Calculated properties

Compound & Symmetry & System & Method & Remark & Result \\
\hline
zinc-blende AlP & F-43m & +0.75% biaxial strain in the (001) plane & GFN1-xTB (tight binding) & - & total energy per atom referenced to zero strain 0.763 meV/atom; average in-plane stress (tensile positive) 0.720 GPa \\
Hf2ZrSSe5 & P3m1, no. 156 & +1.6% equibiaxial strain in (0001) & PBE+D3(BJ) & - & total energy per atom referenced to zero strain 5.243 meV/atom; average in-plane stress (tensile positive) 2.138 GPa \\
Ca3SiO & Imma, no. 74 & +2% equibiaxial strain in (001) & PET-OMAD-S (machine-learned potential) & - & total energy per atom referenced to zero strain 6.945 meV/atom; average in-plane stress (tensile positive) 2.658 GPa \\
intermetallic Au3Ag2In2Bi3 & C2/m, no. 12 & applied [100]–[010] shear of +4.5% & DFT-PBEsol & - & total energy per atom referenced to zero strain 3.017 meV/atom; shear stress component 0.819 GPa \\
Si2O3H2 & R-3 & +1.2% uniaxial strain along [0001] & rev-vdW-DF2 & - & total energy per atom referenced to zero strain -0.019 meV/atom; axial stress under uniaxial loading (tensile positive) 0.178 GPa \\
Cd2Zn3S3Te2 & R3m & -1% biaxial strain in the (11-20) plane & CHGNet 0.3.0+D3(BJ) (machine-learned potential) & - & total energy per atom referenced to zero strain 0.626 meV/atom; average in-plane stress (tensile positive) -0.464 GPa \\
Föppl-structure LiO & - & +1.5% equibiaxial strain in (0001) & DFT-PBEsol & - & total energy per atom referenced to zero strain 1.955 meV/atom; average in-plane stress (tensile positive) 3.263 GPa \\
intermetallic Co2PtAl & Pmmm, no. 47 & +1.6% equibiaxial strain in (100) & EAM (force field) & - & total energy per atom referenced to zero strain 5.088 meV/atom; average in-plane stress (tensile positive) 3.892 GPa \\
Ni4GeSi3 & R3, no. 146 & -3% equibiaxial strain in (0001) & MACE-MPA-0 (machine-learned potential) & - & total energy per atom referenced to zero strain 16.31 meV/atom; average in-plane stress (tensile positive) -7.604 GPa \\
intermetallic FeWSn2 & P2_1, no. 4 & (010) plane strained biaxially by +2.4%, remaining dimensions unchanged & DFT-PBE & doubtful & total energy per atom referenced to zero strain 15.27 meV/atom \\
yttrium scandium indium nitride YSc2In2N5 & Imm2, no. 44 & -0.8% equibiaxial strain in (001) & PET-MAD-S 1.6 (machine-learned potential) & - & total energy per atom referenced to zero strain 1.933 meV/atom; average in-plane stress (tensile positive) -3.173 GPa \\
h-BN & - & -2.4% equibiaxial strain in (0001) & DFT (LDA) & - & total energy per atom referenced to zero strain 38.59 meV/atom; average in-plane stress (tensile positive) -32.24 GPa \\
CdSn2O3 & C2/m & -2.4% uniaxial strain along [010] & PET-OMAD-S (machine-learned potential) & - & total energy per atom referenced to zero strain 4.497 meV/atom; axial stress under uniaxial loading (tensile positive) -3.436 GPa \\
InGa3As2Sb2 & Pm, no. 6 & (001) plane strained biaxially by -3%, remaining dimensions unchanged & PET-OMat-S (machine-learned potential) & - & total energy per atom referenced to zero strain 19.19 meV/atom; average in-plane stress (tensile positive) -3.816 GPa \\
intermetallic Au2In & Amm2, no. 38 & +1.5% equibiaxial strain in (001) & DFT-PBE & doubtful & total energy per atom referenced to zero strain 1.983 meV/atom \\
BiSbTe2 & P3m1 & +2.4% uniaxial strain along [1-100], other dimensions held & DFT (LDA) & - & total energy per atom referenced to zero strain 3.763 meV/atom; axial stress under uniaxial loading (tensile positive) 1.499 GPa \\
intermetallic WFe & Cmmm, no. 65 & -3.6% equibiaxial strain in (001) & MACE-MPA-0 (machine-learned potential) & - & total energy per atom referenced to zero strain 55.92 meV/atom; average in-plane stress (tensile positive) -19.37 GPa \\
WMo & C2/m & +1.5% uniaxial strain along [010] & PET-OMAD-S (machine-learned potential) & - & total energy per atom referenced to zero strain 2.867 meV/atom; axial stress under uniaxial loading (tensile positive) 4.001 GPa \\
tungsten molybdenum selenide WMo3Se8 & P-6m2, no. 187 & under uniaxial strain of -0.5% in the [1-100] direction & PBE+D3(BJ) & - & total energy per atom referenced to zero strain 0.279 meV/atom; axial stress under uniaxial loading (tensile positive) -0.908 GPa \\
GeSi3 & P3m1 & +1.6% uniaxial strain along [0001], other dimensions held & Tersoff (force field) & - & total energy per atom referenced to zero strain 2.966 meV/atom; axial stress under uniaxial loading (tensile positive) 2.850 GPa \\
potassium molybdenum sulfide KMo3S3 & P6_3/m, no. 176 & -0.5% equibiaxial strain in (0001) & PET-OMAD-S+D3(BJ) (machine-learned potential) & - & total energy per atom referenced to zero strain 0.226 meV/atom; average in-plane stress (tensile positive) -0.394 GPa \\
SnSi2O6 & C2 & -1.5% biaxial strain in the (001) plane & DFT-PBEsol & - & total energy per atom referenced to zero strain 1.633 meV/atom; average in-plane stress (tensile positive) -0.909 GPa \\
MnPTe3 & - & 2D form, biaxial strain ε∥ = -3% & SevenNet-0 (machine-learned potential) & - & total energy per atom referenced to zero strain 7.834 meV/atom; mean in-plane stress (σxx + σyy)/2 (negative in compression) -1.105 N/m \\
hafnium zirconium nitride Hf3Zr2N5 & R-3m, no. 166 & -2.25% equibiaxial strain in (0001) & MACE-MPA-0 (machine-learned potential) & - & total energy per atom referenced to zero strain 16.51 meV/atom; average in-plane stress (tensile positive) -10.17 GPa \\